compound, case, method, remark, result
(101) face of α-cristobalite (SiO₂) bearing 4.9 silicon–hydrogen bonds per square nanometer, "reaction Si-H* + RuO4 → Si-(RuO4·H)*, A = 1.63 nm² per cell", r2SCAN+rVV10, -, newly formed H-O bond length in the product 0.97 Å; newly formed O-Si bond length in the product 1.64 Å
"Cl-covered Cu(100) (θ = 0.5 ML, fourfold hollow, c(2×2))", "reaction Ru(tmm)(CO)3 → Ru(tmm)(CO)2* + CO* (and then CO leaves to the gas; Ru(tmm)(CO)3 = tricarbonyl(trimethylenemethane)ruthenium), A = 1.01 nm² per cell", r2SCAN+rVV10, not checked against measurements, "ΔEr for forming the adsorbed products from the non-interacting reactants, with the surface annealed 0.91 eV; reaction energy between isolated reactants and isolated products, surface annealed 1.74 eV; desorption energy of the gaseous by-product 0.83 eV"
Ru(0001) with 1 ML of H in fcc hollow sites, "reaction Hf(NMe2)4 → HfC8H24N4(H)* (in which its N bonds to the surface's H, with what it took from the surface in brackets; Hf(NMe2)4 = tetrakis(dimethylamido)hafnium), 1.01 nm² surface unit cell, gas-phase pressure of 10 Pa", transition-state theory on optB88-vdW//r2SCAN+rVV10, "r2SCAN+rVV10 missed its lab check on sticking probabilities; another reaction may be faster; the product can fall back, so it assumes a further step that takes 1 s", "log10 of the net turnover frequency in s⁻¹ at 150 °C, neglecting competing reactions -1.0; log10 of the net turnover frequency in s⁻¹ at 250 °C, neglecting competing reactions -4.0; log10 of the net turnover frequency in s⁻¹ at 350 °C, neglecting competing reactions -6.1; log10 of the net turnover frequency in s⁻¹ at 450 °C, neglecting competing reactions -7.5"
clean TiN (100) facet, "reaction SiMe2(C2H4CF3)(NMe2) → C7H15F3NSi* + H* (by C-H scission, with the H going to the surface's N; SiMe2(C2H4CF3)(NMe2) = (dimethylamino)dimethyl(3,3,3-trifluoropropyl)silane), 1.16 nm² surface unit cell, gas-phase pressure of 10 Pa", transition-state theory on r2SCAN+rVV10, "this method missed its lab check on sticking probabilities; crowded by its periodic images; the product can fall back, so it assumes a further step that takes 1 s; with estimated vibrations", "log10 of the net turnover frequency in s⁻¹ at 150 °C, neglecting competing reactions -9.8; log10 of the net turnover frequency in s⁻¹ at 250 °C, neglecting competing reactions -11.2; log10 of the net turnover frequency in s⁻¹ at 350 °C, neglecting competing reactions -12.2; log10 of the net turnover frequency in s⁻¹ at 450 °C, neglecting competing reactions -12.9"
W(110) surface covered by half a monolayer of oxygen on triply coordinated sites in a (2×1) pattern, "reaction [C6H5N]H* + Ru(EtCp)2 → [C6H5N]Ru(EtCp)* + EtCpH (Ru(EtCp)2 = bis(ethylcyclopentadienyl)ruthenium) at a full inhibitor layer of aniline (bound by aniline → C6H6N* + ½ H2; 3.5 per nm²), A = 1.70 nm² per cell", rev-vdW-DF2//r2SCAN+rVV10, "not checked against measurements; from a constrained structure, not a true saddle", transition-state energy relative to the separated reactants 5.24 eV; reaction barrier from the adsorbed state 5.69 eV
fluorine-functionalized amorphous HfO₂ at a coverage of 6.7 F/nm², "reaction F* + MoO2Cl2 → MoO2FCl2* (bound by one of its O in the place of that F), 1.19 nm² surface unit cell, gas-phase pressure of 10 Pa", transition-state theory on optB88-vdW//r2SCAN+rVV10, "r2SCAN+rVV10 missed its lab check on sticking probabilities; a lower path may exist; includes a rearrangement of the surface; one patch of a glass that a learned potential made; the product can fall back, so it assumes a further step that takes 1 s; the slab has a lower form; with estimated vibrations", "log10 of the net turnover frequency in s⁻¹ at 150 °C, neglecting competing reactions -5.0; log10 of the net turnover frequency in s⁻¹ at 250 °C, neglecting competing reactions -6.1; log10 of the net turnover frequency in s⁻¹ at 350 °C, neglecting competing reactions -7.3; log10 of the net turnover frequency in s⁻¹ at 450 °C, neglecting competing reactions -8.1"